First-principles data

Within HSE, a random substitutional alloy of MgxCa1−xCN2 (x = 0.733) (R-3m) is found to have a calculated VBM–CBM gap of 5.15 eV. Within r²SCAN, Zr4GaN2 (Cmcm) is found to have a calculated VBM–CBM gap of 0.00 eV. Within HSE, a random substitutional alloy of CaxSr1−xSnO3 (x = 0.5) (Pnma) is found to have a calculated VBM–CBM gap of 3.82 eV. A random substitutional alloy of SrxBa1−xO2 (x = 0.371) (I4/mmm) was studied in HSE, where its calculated VBM–CBM gap equals 4.27 eV.